DFT results

AlInP₂ (P-4m2), Ar interstitial defect by DFT-r2SCAN => nearest-neighbor Ar-Al distance (charge state +2) 2.53 Å, nearest-neighbor Ar-Al distance (charge state 0) 2.57 Å
initially clean W(110) with 4.7 F atoms added per nm², recoil ejection of WF from the surface, whole WF group kicked away from the surface along its normal, ligands shared with neighbours included, 10 W-W, 1 W-F and 1 F-W surface bonds, W 1.52 Å below the topmost atom, 0.85 nm² slab cell at 0 K, single trajectory, 11.75 eV recoil by r²SCAN molecular dynamics => greatest atomic displacement in the substrate at the instant the recoiling WF escapes 0.29 Å
amorphous GaZnO_x (Ga/Zn = 2/1), O atom (bonded to 2 Ga at 1.79 to 1.82 Å), no defects, quench #7 by LAK on r²SCAN geometries (remark: such values missed their lab check; a learned potential made the glass) => ¹⁷O quadrupole coupling constant (C_Q) 4.36 MHz
reaction Al(CH3)2Cl* → Al(CH3)Cl* + CH3* on Al-terminated RuAl(100) precovered with 1.9 chd per nm², 1.61 nm² cell, chd: 1,3-cyclohexadiene by optB88-vdW//rev-vdW-DF2 (remark: the same calculation in rev-vdW-DF2 missed its lab check on clean surfaces' barriers) => Ea from the adsorbed reactant 0.92 eV, transition-state energy relative to the gas-phase reactant -0.95 eV